crystal, theory, remark, result
zirconium ditelluride (0001)/tellurium(10-10), r2SCAN+rVV10, -, shortest interatomic distance across the interface 3.52 Å; interface dipole potential 0.17 eV
Pnma Co2Si(101) on P-3m1 CaMg2Bi2(10-11), r2SCAN+rVV10 with HSE06 band edges, this method failed a lab check: a barrier's change between two metals on one substrate, E_c − E_F at the interface 0.42 eV
NiGe on InGaP2(110), DFT (r2SCAN), -, interfacial energy per unit area (γ_int) 1.01 J/m2
crystalline NbRh on amorphous HfO2, DFT (r2SCAN), a learned potential made the glass; this method failed its lab check, effective work function 4.111 eV
InGaAs2(110)–lanthanum hexaboride interface, r2SCAN with HSE06 band edges, this method failed its lab check, E_c − E_F at the interface 0.18 eV; E_F − E_v at the interface 0.34 eV
hexagonal carbon(0001)/SrN2O6(111), r2SCAN+rVV10, this method failed a lab check: work of separation, work of separation per unit area 0.17 J/m2
calcium peroxide (001)/germanium monosulfide (100), r2SCAN+rVV10, -, work of separation per unit area 0.83 J/m2; shortest interatomic distance across the interface 1.69 Å; interface dipole potential 0.17 eV
gallium arsenide (110)/AlInAs2(100) [zincblende (110)], r2SCAN+rVV10 with dielectric-dependent hybrid r2SCAN band edges, not checked against measurements, valence band offset E_v(film) − E_v(substrate) 0.19 eV; conduction band offset E_c(film) − E_c(substrate) -0.05 eV
titanium aluminide (110)/monoclinic zirconia(111) Schottky contact, r2SCAN+rVV10 with HSE06 band edges, this method failed a lab check: a barrier's change between two metals on one substrate, E_c − E_F at the interface 1.06 eV; E_F − E_v at the interface 4.14 eV
β-Al0.75In0.5Ga0.75O3/β-Al0.5In0.25Ga1.25O3 on β-Al0.5In0.25Ga1.25O3(010), a dielectric-dependent hybrid+SOC, this method failed a lab check: barrier for holes, valence band offset E_v(first layer) − E_v(second layer) -0.061 eV
P21/m Nb2Se3(10-1) on R-3m Bi2Se3(0001), r2SCAN+rVV10, this method failed a lab check: work of separation, work of separation per unit area 0.31 J/m2
aluminum phosphide (001)–cobalt monosilicide interface, r2SCAN with HSE06 band edges, this method failed a lab check: a barrier's change between two contacts on one III–V crystal; this method failed a lab check: a barrier's change between two nitrides or other such compounds on Si or Ge, E_c − E_F at the interface 0.71 eV; E_F − E_v at the interface 1.55 eV
boron arsenide (110)–HfRh interface, DFT (r2SCAN), -, interfacial energy per unit area (γ_int) 0.44 J/m2
PbFI/tungsten disulfide heterobilayer, r2SCAN+rVV10, -, interface binding energy 13.04 meV Å⁻²; separation between the two sheets 3.599 Å; interface dipole energy -0.096 eV
"P-4m2 AlGaAs2(112) [zincblende (110)] on P-4m2 AlInP2(100) [zincblende (110)], fit 4", r2SCAN+rVV10 with HSE06 band edges, not checked against measurements, valence band offset E_v(film) − E_v(substrate) 0.44 eV; conduction band offset E_c(film) − E_c(substrate) 0.01 eV
yttrium scandate–CaTi0.75Ge0.25O3 heterointerface on SrTiO3(001), a dielectric-dependent hybrid+SOC, this method failed a lab check: barrier for electrons, conduction band offset E_c(second layer) − E_c(first layer) -2.873 eV